## ferroelectric Pca2_1 Hf0.5Zr0.5O2(001) film sandwiched between Ru(0001) electrodes under short-circuit conditions, 8 cation planes thick, ordered alloy, hcp Ru strained to fit the film, abrupt single-domain model, polarization counted from cubic fluorite, polarized from bottom to top, with one O moved from the film's outermost layer into the electrode at the top interface, one per 79 Å², neutral cell, planes counted from the interface that the polarization points away from
r2SCAN+rVV10 results
remark: not checked against measurements; the electrode is strained by up to 5.9%
average cation charge from Bader analysis in cation layer 1: 2.57 e
average cation charge from Bader analysis in cation layer 2: 2.67 e
average cation charge from Bader analysis in cation layer 3: 2.67 e
average cation charge from Bader analysis in cation layer 4: 2.67 e
average cation charge from Bader analysis in cation layer 5: 2.67 e
average cation charge from Bader analysis in cation layer 6: 2.67 e

## a shorted capacitor of wurtzite Zn0.67Mg0.33O (0001) between Zr-ended ZrB2(0001) electrodes, 8 cation planes thick, ordered alloy with zigzag chains of the rarer cation, AlB2-type ZrB2 strained to fit the film, single domain, planes counted from the interface that the polarization points away from
r2SCAN+rVV10 results
remark: not checked against measurements; an interface reacted
average cation charge from Bader analysis in cation layer 1: 0.99 e
average cation charge from Bader analysis in cation layer 2: 1.39 e
average cation charge from Bader analysis in cation layer 3: 1.40 e
average cation charge from Bader analysis in cation layer 4: 1.41 e
average cation charge from Bader analysis in cation layer 5: 1.40 e
average cation charge from Bader analysis in cation layer 6: 1.40 e

## a shorted capacitor of wurtzite AlN (0001) between Ru(0001) electrodes, 8 cation planes thick, hcp Ru strained to fit the film, abrupt single-domain model, with 1/3 N added for each outermost cation at its top interface, polarized toward the top interface, planes counted from the interface that the polarization points away from
r2SCAN+rVV10 results
remark: not checked against measurements
average cation charge from Bader analysis in cation layer 1: 2.39 e
average cation charge from Bader analysis in cation layer 2: 2.40 e
average cation charge from Bader analysis in cation layer 3: 2.40 e
average cation charge from Bader analysis in cation layer 4: 2.40 e
average cation charge from Bader analysis in cation layer 5: 2.40 e
average cation charge from Bader analysis in cation layer 6: 2.40 e

## a shorted capacitor of tetragonal (P4mm) BaTiO3 (001) on SrO-ended SrRuO3(001) and under Al(001), 17 cation planes thick, ending in TiO2, cubic perovskite SrRuO3 and fcc Al strained to fit the film, abrupt single-domain model, polarized away from the top interface, reached by spontaneous reversal from the opposite polarity, planes counted from the interface that the polarization points away from
r2SCAN+rVV10 results
remark: not checked against measurements; an electrode reconstructed
average cation charge from Bader analysis in cation layer 1: 2.05 e
average cation charge from Bader analysis in cation layer 2: 1.57 e
average cation charge from Bader analysis in cation layer 3: 2.26 e
average cation charge from Bader analysis in cation layer 4: 1.56 e
average cation charge from Bader analysis in cation layer 5: 2.27 e
average cation charge from Bader analysis in cation layer 6: 1.56 e